Computed values

* dissociation of adsorbed CH3OH into adsorbed CH2OH and H on Ru(0001) at an EtCp precoverage of 1.9 nm⁻², 1.59 nm² cell: rev-vdW-DF2 (remark: this method missed its lab check on clean surfaces' barriers; it binds differently on the clean surface; the clean surface's cell may differ in width) ΔETS relative to the clean surface (gas-phase reference for both) 0.28 eV
* NH3* → NH2* + H* on Mo(110) precovered with 2.9 (CH3)3CN/nm², 1.75 nm² cell: optB88-vdW//rev-vdW-DF2 (remark: the same calculation in rev-vdW-DF2 missed its lab check on clean surfaces' barriers; the clean surface's cell may differ in width) ΔETS relative to the clean surface (gas-phase reference for both) 0.17 eV